[r²SCAN with a full core hole] amorphous In-Zn mixed oxide with a molar In-to-Zn ratio of 1:5, O atom (neighbours Zn at 1.89 Å (which has 4 O), Zn at 1.95 Å (4 O), Zn at 1.98 Å (4 O), Zn at 2.05 Å (4 O); 3.9 Å from the defect) at an O vacancy (charge +2; the missing O was bonded to 2 In and 2 Zn; nearest metals In at 2.2 Å, Zn at 2.2 Å, In at 2.4 Å, Zn at 2.5 Å and Zn at 3.2 Å), 1 eV broadening, energy scale calibrated to ZnO's measured peak (remark: not checked against measurements; a learned potential made the glass; the structure isn't a minimum in HSE06): O K-edge σ_abs at peak 1 of 2 = 1.17 Mb, maximum cross-section σ_max of O K-edge absorption peak 2 of 2 = 0.41 Mb